When RuIrF6 (space group #148) is calculated with r²SCAN, the magnetization is 0.12 T.

When LaCo4Sn6 (space group I-42m) is calculated with r²SCAN, the magnetization is 0.12 T and the spin polarization ratio at the Fermi level is -7 %.

When Ca4GeBi (space group #15) is calculated with r²SCAN, the magnetization is 0.023 T and the spin polarization ratio at the Fermi level is -61 %.

We ran r²SCAN on LaCo2SbAs (space group #129) and found that its magnetization is 0.17 T and its spin polarization ratio at the Fermi level is -9 %.

We ran r2SCAN+rVV10 on NiSe4 (space group #14) and found that its magnetization is 0.049 T and its spin polarization ratio at the Fermi level is 26 %.

When TlRhVCl6 (space group P312) is calculated with r2SCAN+U+rVV10, the magnetization is 0.15 T.

We ran r²SCAN on Ti2VMo (space group #216) and found that its magnetization is 0.53 T and its spin polarization ratio at the Fermi level is -3 %.

We ran r²SCAN on MnAu2Sn6 (space group #71) and found that its magnetization is 0.19 T and its spin polarization ratio at the Fermi level is 13 %.

When CuNiRhF6 (space group #102) is calculated with r2SCAN+U, the magnetization is 0.22 T.

When CsLiCrTe3 (space group #11) is calculated with r2SCAN+rVV10, the magnetization is 0.17 T and the spin polarization ratio at the Fermi level is 33 %.

When Ca4AlN (space group #63) is calculated with r2SCAN+rVV10, the magnetization is 0.008 T and the spin polarization ratio at the Fermi level is 51 %.

When Fe5CoSi2 (space group #115) is calculated with r²SCAN, the magnetization is 1.62 T and the spin polarization ratio at the Fermi level is -27 %.